{"compound": "orthorhombic Zr2CuGe4", "space_group": "Amm2, No. 38", "method": "r²SCAN+rVV10", "E_form [eV atom⁻¹]": -0.36}
{"compound": "rhombohedral YCr(BO3)2", "space_group": "R-3, No. 148", "method": "r²SCAN+rVV10", "crystal elongation from the Wulff construction": 1, "flatness of the crystal's equilibrium form": 1.16, "area fraction of the dominant facet family in the Wulff shape [%]": 59, "average surface energy γ_avg of the Wulff particle [J/m²]": 1.314, "formation energy of a 5 nm nanoparticle [eV atom⁻¹]": -2.874, "degree of sphericity of the equilibrium crystal habit": 0.91}
{"compound": "YMg2Ga4", "space_group": "C2/c", "method": "r2SCAN", "volumetric mass density [g/cm³]": 4.95, "ΔE vs. competing phases [meV/atom]": 42, "cohesive energy [eV atom⁻¹]": 3.09, "density of states at the Fermi energy [per eV per atom]": 0.41}
{"compound": "monoclinic BaPd(SeO3)2", "space_group": "C2/c, No. 15", "method": "r²SCAN+rVV10", "E_form [eV atom⁻¹]": -1.43}